1. calcium-doped zinc blende ZnS, 16.7 at.% on the cation sublattice, fully relaxed, single Zn40Ca8S48 SQS: PBEsol (remark: not checked against measurements) energy relative to the wurtzite phase 8.7 meV per formula unit
2. amorphous Ga-Zn oxide (Ga:Zn = 1:1), O atom (bonded to 1 Ga and 2 Zn; 2.97 Å from the defect) at interstitial H (charge -1; as H on metal; nearest metals Zn at 1.7 Å, Zn at 1.7 Å, Ga at 2.6 Å, Ga at 3.0 Å and Zn at 3.4 Å): LAK on r2SCAN geometries (remark: such values missed their lab check; a learned potential made the glass; the structure isn't a minimum in HSE06; usually not the lowest form at this charge) quadrupole coupling C_Q of ¹⁷O 4.90 MHz
3. A-lanthanum sesquioxide, iron-for-lanthanum substitution, charge 0, spin 5/2, about C3v symmetry, nucleus: La with 7 O at 2.37 to 2.77 Å, 3.93 Å from the atom with the most spin, mean of 6 alike: r2SCAN on HSE06 geometries net spin on the atom (in its Voronoi cell) 0.006 electrons
4. amorphous HfO2 bearing 6.7 fluorine atoms per square nanometer, O atom (bonded to H and C; donating an H bond to F) of intact adsorbed acetic acid, surface concentration Γ = 0.84 nm⁻²: HSE06 ΔSCF on r2SCAN+rVV10 geometries (remark: its lab check passed, but had no case like this; one small patch, and a learned potential made the glass; the surface is metastable, as it has a lower form; at best metastable, as a reacted form is lower; a bond of the surface opens) core-level O 1s binding energy (from the vacuum level of the adsorbate-free surface, calibrated to one measured line) 540.17 eV, core-level O 1s binding-energy shift (relative to the substrate's own line) 4.55 eV
5. bare (0001) face of beta-Si3N4, surface N atom (bonded to 3 Si; 0.4 Å below the adsorbate-free surface's top heavy atom; one of 2 alike) beside reacted NF3 (split into N (on N) and 3 × F (on Si)), surface concentration Γ = 0.67 nm⁻²: HSE06 ΔSCF on r2SCAN+rVV10 geometries (remark: its lab check passed, but had no case like this; the surface is metastable, as it has a lower form; other products may be lower) core-level N 1s binding energy (from the vacuum level of the adsorbate-free surface, calibrated to one measured line) 402.52 eV, core-level N 1s binding-energy shift (relative to the substrate's own line) -0.13 eV
6. single Sc atom on Se-deficient freestanding monolayer 1T-PtSe2, with a closest pair of Se atoms removed from the top and bottom surfaces, at its energetically most favourable site: r2SCAN+rVV10 (remark: a lower state that displaces an atom of the sheet isn't counted) distance from the sheet's mid-plane 1.26 Å, Bader charge of Sc 1.70 e, Hirshfeld moment of Sc 0.06 μB, net spin moment 1 μB, shortest Sc-Pt distance 2.45 Å, shortest Sc-Se distance 2.65 Å
7. R3m InGaZnO4 with Tl substituted for 6.25% of the Zn atoms (7.7×10²⁰ cm⁻³), ordered uncharged dopants in a crystal with separate gallium and zinc layers, r2SCAN-optimized lattice of the undoped material, spin-orbit effects ignored: r2SCAN (remark: not checked against measurements; the Fermi level is uncertain) Fermi level above the conduction band edge 0.870 eV
8. cluster of 2 Al atoms on Mo(110) precovered with 0.5 ML of O at threefold sites in a (2×1) pattern, energetically lowest form found, including reactive binding to the surface: RPBE (remark: the same calculation in r2SCAN+rVV10 missed its lab check; it reacts with the surface, and a lower structure may well be missing) binding energy per atom against isolated adatoms (positive if bound) 0.56 eV, energy per atom relative to the bulk metal -0.18 eV, binding energy per atom against free atoms (positive if bound) 3.34 eV